Calculated properties

## ZnCdAl₂I₈ in #1
r2SCAN+D3(BJ)-ATM results
calculated minimum direct band gap: 2.975 eV

## MgZnPb₂Br₈ in #12, -4.5% uniaxial strain along [010], other dimensions held
B1WC results
calculated minimum direct band gap: 3.691 eV

## GaAl₆P₇ in #119
HSEsol results
calculated minimum direct band gap: 2.228 eV

## Cs₂Y₂S₃Te in #156, -4.5% biaxial strain in the (0001) plane
DD-RSH-CAM results
calculated minimum direct band gap: 2.142 eV